Computed values

r2SCAN predicts that a sheet of GaN has an E_vac − E_VBM of 5.53 eV.
In experiments on Al (phase not stated), the band gap is 0 eV (a metal, no gap). PBE gives monoclinic Al in C2/m, no. 12 a computed bandgap energy of 0.00 eV.